compound & symmetry & method & ΔE$_{f}$ [eV atom⁻¹] \\
\hline
BeZnGe$_{2}$P$_{2}$As$_{2}$ & P1, triclinic & DFT (PBEsol) & -0.2 \\